TlHf9TaO21 (P-1, #2) by r2SCAN meta-GGA → formation energy -3.55 eV per atom
Mg31SnTe24S8 (Cmm2, #35) by HSEsol → computed band gap 1.25 eV
EuCu18In9Ga7HfO36 (P3m1) by HSE06 hybrid DFT → computed band gap 0.00 eV
antifluorite Be2Si, non-spin-polarized by r2SCAN+rVV10 → density 2.08 g/cm³, cohesive energy 3.95 eV/atom, states at Fermi level 0.123 per eV per atom
In3Se4S (R-3m, #166) by r2SCAN+rVV10 → volume 24.6 Å³ per atom
Tl10Sr9O14 (C2/m, #12) by r2SCAN meta-GGA → formation energy -1.93 eV per atom
RbK3AcBi3S8 (R32, #155) by r2SCAN+rVV10 → density 4.80 g/cm³, energy above competing phases 15 meV/atom, cohesive energy 3.73 eV/atom
LaO(NO3) (Pcca), (010) surface by r2SCAN meta-GGA → semilocal ionisation energy 8.40 eV, semilocal electron affinity 4.94 eV
Y2GaSi (P2_1/m, #11) by r2SCAN meta-GGA → formation energy -0.86 eV per atom
SrIn2P2 (10-11) surface (P6_3/mmc, #194) by r2SCAN+rVV10 (remark: may be polar) → surface energy 0.95 J/m²
(H3O)PbFe5(HSO4)6(SO4)6 (P1, #1) by r2SCAN+U+rVV10 (remark: the magnetic order is undecided) → largest atomic moment 4.04 μB
Ni3Mn3(AsO4)4 (R32, #155) by r2SCAN+U → formation energy -1.59 eV per atom